[hybrid DFT (HSE06)] PtS2 in P63mc, No. 186: calculated VBM–CBM gap = 1.56 eV; vs experiment: PtS2 (P-3m1): band gap = 0.95 eV (layer-type structure)
[r²SCANh] Cu4B9Se9 in P-1, No. 2: calculated VBM–CBM gap = 1.89 eV
[hybrid DFT (HSE06)] Be6Mg9O4N7F in P1, No. 1: calculated VBM–CBM gap = 4.86 eV
[an optimally tuned hybrid with spin-orbit coupling] CdZn3C4N8 in C2, No. 5: calculated VBM–CBM gap = 4.49 eV
[DD-r²SCANH with spin-orbit coupling] 1T-SnSe2 in P-3m1: calculated VBM–CBM gap = 1.35 eV; vs experiment: band gap = 1.03 eV
[hybrid DFT (HSE06)] CeBaAs2 in R-3m, No. 166: calculated VBM–CBM gap = 0.94 eV
[hybrid DFT (HSE06)] Tl4GeSe4 in P-421c, No. 114: calculated VBM–CBM gap = 1.67 eV; vs experiment: Tl4GeSe4 (monoclinic): band gap = 1.6 eV
[hybrid DFT (HSE06)] monoclinic Mo2ZrO8 in C2/c, No. 15: calculated VBM–CBM gap = 4.40 eV
[G0W0 with spin-orbit coupling] B2AsP in Pmn21, No. 31: calculated VBM–CBM gap = 1.95 eV
[DFT (r2SCAN)] Hf3ScN in Pmn21, No. 31: calculated VBM–CBM gap = 0.00 eV
[DFT (r2SCAN)] Mo3WTa2 in P4mm, No. 99: calculated VBM–CBM gap = 0.00 eV
[DFT (r2SCAN)] LaAg6Cd5 in I41/a: calculated VBM–CBM gap = 0.00 eV